Computed values

[HSE06 on r2SCAN+rVV10 geometries] polar orthorhombic (Pca21) Hf0.5Zr0.5O2 with La on 6.25% of the cation sites and H on 3.12% of the anion sites, stress-free, one quasi-random Hf15Zr15La2O62H2 cell, uniform polarization reversal with oxygen crossing the cation planes, through Pbcm: calculated energy band gap (at the transition state) = 5.58 eV
[HSE06 + transition-state theory with r2SCAN prefactors] amorphous In2O3 with an O vacancy, 180-atom supercell, sample 2 (remark: a learned potential made the glass; not checked against measurements; corrected for the glass's own relaxation): activation energy for defect diffusion (charge +2, 100–400 °C) = 1.33 eV, log10 of the Arrhenius prefactor of the diffusivity in cm²/s for charge +2 between 100 and 400 °C = -0.6
[rev-vdW-DF2] unmodified copper (100), ordered monolayer of the thiol C11H22S (R-SH → RS* + ½ H2, R = undec-10-enyl), packing density 4.51 molecules/nm², 2 per supercell (remark: this kind of calculation missed its lab check; without the metal adatoms that real thiolates bind; such changes were mostly too negative): change in work function after coating (Δφ) = -1.56 eV
[PBE0-D3(BJ)//ωB97X-D3(BJ)] the gas-phase protolysis Al(CH3)2Cl + H2O2 → Al(CH3)(OOH)Cl + CH4 (remark: the same calculation in ωB97M-V missed its lab check on activation energies): activation enthalpy at 298 K relative to the separated reactants on the singlet surface = -11.4 kJ mol⁻¹